DFT results

- tetragonal tungsten disilicide (space group I4/mmm, no. 139), P_{i} defect: DFT-r2SCAN (remark: with the framework broken) P–host binding energy for a single guest atom -6.66 eV
- Ta2V3C4 (space group C2/m, no. 12), P_{i} defect: DFT-r2SCAN (remark: with one C atom pushed out of its site, with the framework broken) P–host binding energy for a single guest atom -1.45 eV
- V12Al3C8 (space group P63/mcm, no. 193), P_{i} defect: DFT-r2SCAN P–host binding energy for a single guest atom -2.21 eV, volume change on inserting one P atom 13.1 Å³, change in the cell's net magnetic moment due to a single phosphorus interstitial 0.00 μ_B
- Pt9Zn2Sb (space group P4/mmm, no. 123), P_{i} defect: DFT-r2SCAN P–host binding energy for a single guest atom -0.21 eV, volume change on inserting one P atom 26.7 Å³, change in the cell's net magnetic moment due to a single phosphorus interstitial 0.00 μ_B
- CaCu6O8 (space group Fm-3m, no. 225), P_{i} defect: DFT-r2SCAN (remark: for that concentration alone, with the framework broken) P–host binding energy for a single guest atom 4.40 eV
- Hf12ZrN7 (space group R-3, no. 148), P_{i} defect: DFT-r2SCAN P–host binding energy for a single guest atom 1.51 eV, volume change on inserting one P atom 14.2 Å³, change in the cell's net magnetic moment due to a single phosphorus interstitial 0.00 μ_B
- Sc3C4 (space group P4/mnc), interstitial P: DFT-r2SCAN (remark: with the framework broken) P–host binding energy for a single guest atom -2.21 eV